First-principles data

Calculations on amorphous Si62B26Li12 oxide with r²SCAN (remark: a learned potential made the glass) yield a zero-frequency dielectric constant of 4.60.
With r²SCAN with HSE06's shift, we obtain for amorphous As-Te-Sb (35 at.% Te and 25 at.% Sb, balance As) (remark: a learned potential made the glass) an index of refraction (n) for 1550 nm light of 4.939.
Calculations on Co-B-Fe-C glass (22 at.% B, 10 at.% Fe and 9 at.% C, balance Co) with r²SCAN (remark: a learned potential made the glass) yield a density of 7.913 g/cc, an average number of nearest neighbors per atom of 11.5, a mean nearest-neighbour bond distance of 2.346 Å and an energy of formation ΔEf of 0.0848 eV atom⁻¹.
Calculations on amorphous silicon aluminum lanthanum oxide (Al/(Si+Al+La) = 0.405, La/(Si+Al+La) = 0.17) with r²SCAN (remark: a learned potential made the glass) yield a per-atom formation energy of -3.146 eV atom⁻¹.
With r²SCAN+rVV10, we obtain for amorphous SiAlON (34.5 at.% Si, 2.2 at.% Al, 45.6 at.% O and 17.7 at.% N) (remark: a learned potential made the glass) a density of 2.498 g/cc, a Young's modulus of elasticity of 111 GPa, a cation coordination number (mean) of 3.98, a mean nearest-neighbour bond distance of 1.669 Å and an energy of formation ΔEf of -2.34 eV atom⁻¹.
With r²SCAN with HSE06's shift, we obtain for amorphous lanthanum hafnium tantalum oxide (Hf/(La+Hf+Ta) = 0.38, Ta/(La+Hf+Ta) = 0.22) (remark: a learned potential made the glass) a calculated Tauc optical gap of 5.22 eV and an index of refraction (n) for 633 nm light of 2.086.
With r²SCAN with HSE06's shift, we obtain for amorphous B0.544C0.456:H (32 at.% H, density 2.208 g/cm³) (remark: a learned potential made the glass; this method failed a lab check: refractive index) an index of refraction (n) for 633 nm light of 2.850.
With r²SCAN with HSE06's shift, we obtain for amorphous SiZrCaON (29.3 at.% Si, 9 at.% Zr, 2.4 at.% Ca, 19.5 at.% O and 39.7 at.% N) (remark: a learned potential made the glass) a calculated Tauc optical gap of 3.61 eV and an index of refraction (n) for 633 nm light of 2.076.